According to r²SCAN, the barium rhodium iridium oxide Ba2Rh3IrO12 (space group R3m) has a magnetisation of 0.17 T and a spin polarisation at Fermi level of -54 %.
At the r2SCAN+U level, Fe10O11F9 (space group Pm) shows a magnetisation of 0.036 T.
According to r²SCAN, Ti2Fe3Ge2 (space group R3m) has a magnetisation of 0.24 T and a spin polarisation at Fermi level of -78 %.
At the r2SCAN+U level, the calcium vanadium fluoride CaVF6 (space group P-1) shows a magnetisation of 0.097 T.